Simulation summary

Calculations on an unsupported 2-cation-layer (111) slab cleaved from ferroelectric o-ZrO₂ (Pca21) (spontaneous polarization along c, positive termination takes up 1 OH⁻ and negative termination 1 H⁺, both per 46 Å²) with one-shot HSE06 on r²SCAN+rVV10 orbitals and geometries (remark: not checked against measurements; sensitive to the arrangement of H) yield a change in ionisation energy from the bare film (from the bulk band edge, mean of both faces) of -0.52 eV.
Calculations on a vacuum-separated Hf₀.₅Zr₀.₅O₂ (001) slab containing 6 cation layers and constructed from the monoclinic structure (space group P21/c) (alternating Hf/Zr layers, NH substituted for O at 1 site(s) per 27 Å² cell on each side) with one-shot HSE06 on r²SCAN+rVV10 orbitals and geometries (remark: not checked against measurements; sensitive to the arrangement of H) yield a change in ionisation energy from the bare film (from the bulk band edge, mean of both faces) of -0.99 eV.
Calculations on a slab model of the tetragonal HfO₂ (110) surface (P42/nmc, free-standing, 6 cation layers) (indexed with a = 3.6 Å, b = 3.6 Å, c = 5.2 Å, coverage of 3 H₂O per 26 Å² on each surface) with HSE06 on r²SCAN+rVV10 geometries (remark: not checked against measurements; some molecules are loosely bound and turn easily; the bare film was held to its symmetry; sensitive to the arrangement of H) yield a change in ionisation energy from the bare film (from the bulk band edge, mean of both faces) of -2.25 eV.